Simulation summary

formula	case	functional	remark	result
elementary step CH<sub>3</sub>C(O)<sub>2</sub>CHC(CH<sub>2</sub>)O* + O* → CH<sub>3</sub>C(O)<sub>2</sub>CHC(CH)O* + OH* on Ru(10-11)	-	harmonic transition-state theory on r2SCAN+rVV10//rev-vdW-DF2	the same calculation in rev-vdW-DF2 missed its lab check on barriers; close to its periodic image, so may depend on the cell's size	200 °C forward rate constant per site at unit coverages, log10(k/s⁻¹) -2.9; 300 °C forward rate constant per site at unit coverages, log10(k/s⁻¹) -0.1; 400 °C forward rate constant per site at unit coverages, log10(k/s⁻¹) 1.8; log10 of the reverse reaction rate per site in s⁻¹ at unit coverages and 300 °C 4.6
reaction Al(C<sub>2</sub>H<sub>5</sub>)<sub>2</sub>* + CuI* → Al(C<sub>2</sub>H<sub>5</sub>)<sub>2</sub>I* + Cu* on the Al-terminated θ-CuAl<sub>2</sub>(001) surface	-	harmonic transition-state theory on RPBE//rev-vdW-DF2	-	200 °C forward rate constant per site at unit coverages, log10(k/s⁻¹) 3.7; 300 °C forward rate constant per site at unit coverages, log10(k/s⁻¹) 5.1; 400 °C forward rate constant per site at unit coverages, log10(k/s⁻¹) 6.1
HCOOH* → HCOO* + H* on Rh(111)	-	harmonic transition-state theory on RPBE//rev-vdW-DF2	-	log10 k<sub>fwd</sub> (s⁻¹) at 200 °C 9.9; log10 k<sub>fwd</sub> (s⁻¹) at 300 °C 10.4; log10 k<sub>fwd</sub> (s⁻¹) at 400 °C 10.9; log10 of the reverse reaction rate per site in s⁻¹ at unit coverages and 300 °C 6.7; common logarithm of the reaction probability per molecule striking the surface from the gas at 300 °C -5.5
reaction [CH3][N]1[SiH]2[N]([CH3])[C]12[CH3]* → cyclo[C(CH3)N(CH3)SiHN(CH3)]* on Ir(111)	-	harmonic transition-state theory on RPBE//rev-vdW-DF2	a pose with a barely broken bond is lower; it probably has a faster way to split; further bonds break past the saddle	log10 k<sub>fwd</sub> (s⁻¹) at 200 °C 8.9; log10 k<sub>fwd</sub> (s⁻¹) at 300 °C 9.6; log10 k<sub>fwd</sub> (s⁻¹) at 400 °C 10.1
the reaction CH3Br* → CH3* + Br* on Si-terminated tetragonal MoSi2(112)	-	harmonic transition-state theory on RPBE//rev-vdW-DF2	-	log10 k<sub>fwd</sub> (s⁻¹) at 200 °C 5.4; log10 k<sub>fwd</sub> (s⁻¹) at 300 °C 6.5; log10 k<sub>fwd</sub> (s⁻¹) at 400 °C 7.3; log10 of the reverse reaction rate per site in s⁻¹ at unit coverages and 300 °C -12.7; common logarithm of the reaction probability per molecule striking the surface from the gas at 300 °C -8.7
elementary step CH<sub>3</sub>N(CH<sub>3</sub>)CH<sub>2</sub>C(CH<sub>2</sub>)O* + O* → CH<sub>3</sub>N(CH<sub>3</sub>)CHC(CH<sub>2</sub>)O* + OH* on Cu(111)	-	harmonic transition-state theory on r2SCAN+rVV10//rev-vdW-DF2	the same calculation in rev-vdW-DF2 missed its lab check on barriers	200 °C forward rate constant per site at unit coverages, log10(k/s⁻¹) 5.6; 300 °C forward rate constant per site at unit coverages, log10(k/s⁻¹) 7.0; 400 °C forward rate constant per site at unit coverages, log10(k/s⁻¹) 7.9; log10 of the reverse reaction rate per site in s⁻¹ at unit coverages and 300 °C 4.9
reaction MoCp2Cl2* + B* → MoCp2Cl* + BCl* on Mo(110)	-	harmonic transition-state theory on rev-vdW-DF2	this method missed its lab check on barriers; the barrier may be far too high, as the path may not begin at the reactant's lowest pose	200 °C forward rate constant per site at unit coverages, log10(k/s⁻¹) -4.2; 300 °C forward rate constant per site at unit coverages, log10(k/s⁻¹) -1.2; 400 °C forward rate constant per site at unit coverages, log10(k/s⁻¹) 1.0; log10 of the reverse reaction rate per site in s⁻¹ at unit coverages and 300 °C -24.3
the reaction SiCl2OC(CH3)(CHC(CH3)(O))* → acac* + SiCl2* on Si-terminated NiSi2(111)	acac: acetylacetonate	harmonic transition-state theory on r2SCAN+rVV10//rev-vdW-DF2	the same calculation in rev-vdW-DF2 missed its lab check on barriers	log10 k<sub>fwd</sub> (s⁻¹) at 200 °C -4.3; log10 k<sub>fwd</sub> (s⁻¹) at 300 °C -1.0; log10 k<sub>fwd</sub> (s⁻¹) at 400 °C 1.3; log10 of the reverse reaction rate per site in s⁻¹ at unit coverages and 300 °C 6.5
the reaction Ni(CH2CHCH2)(Cp)* + H* → Ni(Cp)* + CH3CHCH2* on Al/Ni-terminated NiAl(110)	-	harmonic transition-state theory on rev-vdW-DF2	this method missed its lab check on barriers; the path may rise further; only an estimate, as no saddle converged	200 °C forward rate constant per site at unit coverages, log10(k/s⁻¹) 3.4; 300 °C forward rate constant per site at unit coverages, log10(k/s⁻¹) 4.8; 400 °C forward rate constant per site at unit coverages, log10(k/s⁻¹) 5.8; log10 of the reverse reaction rate per site in s⁻¹ at unit coverages and 300 °C -7.2